HSE06 predicts that a substitutional Ru impurity at the Ti site in tetragonal SrTiO3 (charge +2, spin 1, about C1 symmetry, nucleus: O with 1 Ru at 1.87 Å, 1 Ti at 2.12 Å and 3 Sr at 2.71 to 2.81 Å, 1.87 Å from the atom with the most spin) (remark: some of the distortion may be the host's own) has a ¹⁷O isotropic hyperfine coupling constant of -3.21 MHz, a ¹⁷O anisotropic HFCC A_aniso (A∥ = A_iso + 2A_aniso) of -9.71 MHz, a ∫(ρ↑ − ρ↓) dV over the atom's Voronoi cell of 0.084 electrons, a Ns↑ − Ns↓ in the atom's PAW sphere of 0.001 electrons and an integrated p spin density inside the atomic PAW sphere of 0.062 electrons.